Q: What does DFT (r2SCAN) give for Na2MnPuS4 (space group P2/m)?
A: The hole mass (along b) is 0.94 m_e, the hole mass (at 6° from [101]) is 1.1 m_e and the hole mass (at 3° from [10−1]) is 5.3 m_e.

Task: estimate the r2SCAN+U result for La2ZnNiO6 (space group C2/m).
Answer: hole mass (along b) 0.81 m_e, hole mass (at 5° from c) 1.2 m_e and hole mass (at 5° from the normal to the bc plane) 3.4 m_e

Task: estimate the r2SCAN+U result for FeSb3(PO4)4 (space group Pm).
Answer: hole mass (along b) 0.58 m_e, hole mass (at 2° from a) 4.1 m_e and hole mass (at 2° from the normal to the ab plane) 44 m_e

Task: estimate the r2SCAN+rVV10 result for RbYZnSe3 (space group Cmcm).
Answer: hole mass (along a) 0.26 m_e, hole mass (along c) 2.4 m_e and hole mass (along b) 3.1 m_e

Q: What does r2SCAN+rVV10 give for Cs3Tl3CdBr8 (space group R-3m)?
A: The hole mass (in the ab plane) is 2.2 m_e and the hole mass (along c) is 1.2 m_e.

Q: What does DFT (r2SCAN) give for SrPd2S4 (space group P2_1/m)?
A: The hole mass (at 10° from [101]) is 1.1 m_e, the hole mass (along b) is 1.9 m_e and the hole mass (at 15° from [10−1]) is 3.8 m_e.

Task: estimate the r2SCAN+rVV10 result for C3H8N10O (space group P-1).
Answer: hole mass (at 13° from [011]) 3.2 m_e, hole mass (at 25° from [11−1]) 5.0 m_e and hole mass (at 13° from the normal to the bc plane) 11 m_e

Q: What does DFT (r2SCAN) give for AlV3O9 (space group C2/c)?
A: The hole mass (at 7° from the normal to the bc plane) is 2.8 m_e, the hole mass (at 7° from c) is 26 m_e and the hole mass (along b) is 29 m_e.

Q: What does DFT (r2SCAN) give for Rb3Ca2RhO6 (space group C2/m)?
A: The hole mass (at 8° from a) is 5.5 m_e, the hole mass (along b) is 9.2 m_e and the hole mass (at 8° from the normal to the ab plane) is 14 m_e.

Task: estimate the r2SCAN+rVV10 result for Cs2Cd2Te2S (space group C2/m).
Answer: hole mass (along b) 0.38 m_e, hole mass (at 10° from the normal to the ab plane) 2.0 m_e and hole mass (at 10° from a) 3.7 m_e

Task: estimate the DFT (r2SCAN) result for orthorhombic perovskite scandium aluminate.
Answer: hole mass (along b) 0.73 m_e, hole mass (along a) 3.6 m_e and hole mass (along c) 4.5 m_e

Q: What does DFT (r2SCAN) give for La2Fe2S5 (space group Cmc2_1)?
A: The hole mass (along a) is 0.64 m_e, the hole mass (along c) is 6.7 m_e and the hole mass (along b) is 18 m_e.

Task: estimate the DFT (r2SCAN) result for silver carbonate (Ag2CO3) (space group P2_1/m).
Answer: hole mass (at 26° from the normal to the ab plane) 0.81 m_e, hole mass (along b) 0.84 m_e and hole mass (at 26° from a) 37 m_e

Task: estimate the r2SCAN+rVV10 result for C14H10N4S2 (space group P2_1/c).
Answer: hole mass (at 16° from [10−1]) 6.2 m_e, hole mass (at 25° from the normal to the bc plane) 7.4 m_e and hole mass (along b) 50 m_e

Q: What does r2SCAN+U give for Na2NiO2 (space group Cmc2_1)?
A: The hole mass (along a) is 1.4 m_e, the hole mass (along b) is 12 m_e and the hole mass (along c) is 28 m_e.

Q: What does DFT (r2SCAN) give for Ba3LuRuIrO9 (space group P63mc)?
A: The hole mass (in the ab plane) is 4.2 m_e and the hole mass (along c) is 23 m_e.